According to r²SCAN+rVV10, TlCu(CO$_{3}$)(OH) [P6$_{3}$/m] has a net moment of 0.12 μB per atom.
According to r²SCAN+U, PuPO$_{4}$ monazite has a net moment of 0.00 μB per atom.